Computed values

According to HSE06 hybrid DFT, Bi$_3$Ga$_2$AlCd$_3$Te$_3$ (Cm, monoclinic) has a formation energy of -0.3 eV per atom. According to r2SCAN meta-GGA, a sheet of Zr2TiMoSe8 (C2/m) (1 layer) (remark: doubtful: it includes the strain energy of another functional's geometry) has a formation energy of -1.1 eV per atom. According to rev-vdW-DF2, InGa5TeSeS4 (Cm) has a formation energy of -0.6 eV per atom. According to r2SCAN meta-GGA, NiPd$_5$GeSi$_2$ (Amm2, orthorhombic) has a formation energy of -0.6 eV per atom.